Computed values

| crystal | case | theory | remark | result |
|---|---|---|---|---|
| a-HfO$_2$ with a surface OH coverage of 6.7 per nm² | reaction CoCp(CO)2 → Co(C5H5)(CO)* + CO (CoCp(CO)2 = dicarbonyl(cyclopentadienyl)cobalt), 1.19 nm² periodic slab model | r2SCAN+rVV10 | not checked against measurements; one patch of a glass that a learned potential made; other bonds change too | energy of the adsorbed products relative to the separated reactants 0.21 eV; energy of the separated products relative to the separated reactants 0.49 eV; product desorption energy 0.28 eV |
| a-SiO$_2$ with a surface OH coverage of 4.1 per nm² | reaction C6H6O3P* + H* → PhPO3H2 at a full inhibitor layer of phenylphosphonic acid (bound by PhPO3H2 + OH* → PC6H6O3* + H2O; 3.4 per nm²), 1.45 nm² periodic slab model | HSE06-D3(BJ)//r2SCAN+rVV10 | r2SCAN+rVV10 missed its lab check on layers' densities and losses; one patch of a glass that a learned potential made; the slab has a lower form | reaction energy to the adsorbed products 2.24 eV; overall reaction energy to the desorbed, non-interacting products 3.72 eV; product desorption energy 1.49 eV |